When the reaction Al(Me2amd)2* + F* → Al vacancy + AlF(Me2amd)2(g) (Me2amd = N,N'-dimethylacetamidinate) at a top Al atom (originally bonded to 3 F and 3 O) on fluorinated α-Al2O3(0001) with 10.2 F/nm² (reconstructed surface, 1.37 nm² cell) is calculated with ωB97M-V//r²SCAN+rVV10 (remark: not checked against measurements; the starting site has a lower form; the surface has many rebuilt forms, and lower ones may exist), the energy to desorb the etch product is 6.55 eV. When Pb replacing Hf in ferroelectric orthorhombic hafnia is calculated with HSE06 hybrid DFT (remark: this charge state isn't settled), the nearest-neighbour Pb–O distance, charge state +2 is 2.06 angstrom, the distance of the Pb atom from the lattice site, charge +2 is 0.14 angstrom, the nearest-neighbour Pb–O distance, charge state 0 is 2.07 angstrom, the distance of the Pb atom from the lattice site, charge 0 is 0.05 angstrom, the nearest-neighbour Pb–O distance, charge state -2 is 2.24 angstrom and the distance of the Pb atom from the lattice site, charge -2 is 0.12 angstrom.